amorphous InGaZnO4, Zn atom (neighbours O at 1.91, 1.97, 2.04 and 2.12 Å; nearest metal Ga at 3.00 Å; 7.98 Å from the defect) at an O vacancy holding one H (charge 0; as H on metal; the missing O was bonded to 3 In and 1 Zn; nearest metals In at 2.1 Å, Zn at 2.3 Å, In at 2.5 Å, In at 2.8 Å and Ga at 3.0 Å) | LAK on r²SCAN geometries (remark: a learned potential made the glass; this form is never the stable one in HSE06) | l = 0 component of the spin population in the atom's PAW augmentation sphere: 0.005 electrons | on-site p spin magnetisation within the PAW radius: 0.005 electrons | spin-up minus spin-down d occupation in the atom's PAW sphere: 0.002 electrons